With DFT-r2SCAN, we obtain for Hf3GeO8 (space group P2) an atomic volume of 11.3 A^3/atom.